Crystal & Space group & Case & Functional & Remark & Isotropic hyperfine parameter a(⁶⁹Ga) [MHz] & Axial hyperfine coupling constant b of ⁶⁹Ga (with A∥ = a + 2b) [MHz] \\
\hline
gallium(III) nitride & - & Ca$_{Ga}$-Sn$_{Ga}$ complex, charge +1, spin 1/2, about C1 symmetry, nucleus: Ga with 4 N at 1.92 to 1.95 Å, 1.95 Å from the atom with the most spin & PBEsol on HSE06 geometries & the isotropic part lacks core polarization & -56.8 & 2.28 \\
β-Ga2O3 & C2/m & Be on Ga's site next to a vacancy of Ga, charge -1, spin 1/2, on the Ga site with 4 O at a mean 1.84 Å and the Ga site with 6 O at a mean 2.00 Å, about C1 symmetry, nucleus: Ga with 6 O at 1.89 to 2.20 Å, 2.2 Å from the atom with the most spin & hybrid DFT (HSE06) & this charge is never the stable one; the ground state is unsure; the isotropic part lacks core polarization & -18.5 & 1.29 \\